DFT results

Formula	Space group	Functional	Result
orthorhombic ZrRu6Ga5	Cmmm, #65	DFT-r2SCAN	gallium 4p occupation number per atom 2.1; centre of gravity of the occupied Ga 4p states with respect to the Fermi energy -3.65 eV
KCu2InCl8	P-1	r2SCAN+rVV10	conduction-band density-of-states effective mass 12 m0; Nc at 300 K 1.1e+21 cm^-3; energy of the next same-spin conduction band above the lowest conduction band 0.00 eV; hole effective mass 5.9 m0; valence-band density-of-states effective mass 9.8 m0; NV (300 K) 7.7e+20 cm^-3